Computed values

La2O7ScTa [Imma], Sn atom occupying a Sc lattice site, sublattice concentration 1/4 / r2SCAN / substitution energy E_sub: 6.91 eV
Al4CoCu4IrPt2Zr4 [I-42m] / PBEsol / formation enthalpy: -0.64 eV atom⁻¹
HfO8W2 [P-3m1], sheet, 1 monolayer / rVV10 / cleavage energy Ecl: 0.54 J m⁻²
AsB8N3P4 [Pmm2] / r2SCAN+D4 / formation enthalpy: -0.29 eV atom⁻¹
AgF5K [C2/m], (100) surface, thickness t = 8.5 Å / HSE06 / calculated energy band gap: 0.00 eV
BiSe4Tl5 [C2/m], (010) surface, thickness t = 4.3 Å / HSE06 / electron affinity: 2.56 eV
AlGaIn2SSe3 [Pm] / r2SCAN+D3(BJ) / average volume per atom: 26.1 Å³/atom
BaO4SiSr [P21/m], neutral Ba vacancy defect, 28 atoms per supercell / r2SCAN+D4 / total spin magnetic moment of the cell: 2 μ_B / maximum site-projected spin moment: 0.453 μ_B
AgAu2CuSn2 [Cmme] / PBEsol / average DOS within approximately ±0.4 eV of the Fermi level: 0.320 states/eV per atom / G_Hill: 29.37 GPa / Young's modulus (Voigt–Reuss–Hill average): 80.46 GPa / νH: 0.370 / aggregate compressional wave velocity VP: 3.470 km s⁻¹ / aggregate shear-wave velocity VS: 1.576 km s⁻¹
BaBi4Mg2Sr [I4mm], (100) surface, thickness t = 11.6 Å / SOGGA / vacuum work function: 3.63 eV
AlTaTi, (10-10) film, approx. thickness 8 Å, In instead of the outermost Al / PBEsol / vacuum work function: 4.13 eV
CaLa2ThN4 [I4/mmm], (100) surface, 5.1 Å film / HSE06 / electron affinity: 1.31 eV
Se2Zr3 [I4/mmm], (100) surface, thickness t = 5.5 Å / r2SCAN / γ_surf: 1.58 J m⁻²
In4Al4PNAs6 [I-42m] / WC / electron effective mass m*: 0.04 m_e
As3Sc8Se4 [C2/m], S atom occupying a Se lattice site (site 1 of 3), S doping level: 25% / r2SCAN+D3(BJ)-ATM / average DOS within approximately ±0.4 eV of the Fermi level: 0.454 states/eV per atom
Ga2Ir3Zn [P4/mmm], Mg atom occupying a Zn lattice site, sublattice concentration 1/4 / r2SCAN / average DOS within approximately ±0.4 eV of the Fermi level: 0.187 states/eV per atom